TiN(111), with a full layer of NH in the places of the next N, C atom (bonded to 3 H and Al; one of 3 alike) of intact adsorbed AlMe3, coverage 1.08 per nm² | r²SCAN on r²SCAN+rVV10 geometries (remark: an idealized termination; the hole is probably overscreened in this small cell) | Bader charge of C with the core hole (hole charge included): -1.32 e | gain in QTAIM electron population of the adsorbate due to the core hole (exaggerates the charge transfer): 0.21
hydroxylated α-Al2O3(0001), with 15.3 bridging OH per nm², C atom (in CH2Al; bonded to 2 H and Al) of the adsorbed product of the step O-AlMe2* → O-Al(CH2)* + CH4 (earlier: AlMe3 monomer binds at O-H and loses Me as CH4), coverage 0.73 per nm² | r²SCAN on r²SCAN+rVV10 geometries (remark: the product may have lower forms) | ground-state partial charge on C from Bader analysis: -1.25 e | Bader charge of C with the core hole (hole charge included): -1.55 e | gain in QTAIM electron population of the adsorbate due to the core hole (exaggerates the charge transfer): 0.20
Si0.5Ge0.5(100), with OH on each dimer's Si and H on its Ge, on alternate sides of the row, C atom (in C2H6In; bonded to 3 H and In; one of 2 alike) of the adsorbed product of the step O-H* + InMe3 → O-InMe2* + CH4, coverage 0.82 per nm² | r²SCAN on r²SCAN+rVV10 geometries (remark: one random arrangement of the alloy; the product may have lower forms) | ground-state partial charge on C from Bader analysis: -0.40 e | Bader charge of C with the core hole (hole charge included): -1.21 e | gain in QTAIM electron population of the adsorbate due to the core hole (exaggerates the charge transfer): 0.17 | initial-state ΔBE(C 1s) range across like atoms (max − min): 0.19 eV
Si(100)-(2×1), with one Br on each dimer atom, C atom (in CH3; bonded to 3 H, and to Si of the surface) of reacted AlMe3 (split into C2H6AlBr (with Br from the slab, with no bond to the surface) and CH3 (on Si)), coverage 0.85 per nm² | r²SCAN on r²SCAN+rVV10 geometries (remark: other products may be lower) | ground-state partial charge on C from Bader analysis: -0.90 e | Bader charge of C with the core hole (hole charge included): -1.46 e | gain in QTAIM electron population of the adsorbate due to the core hole (exaggerates the charge transfer): 0.32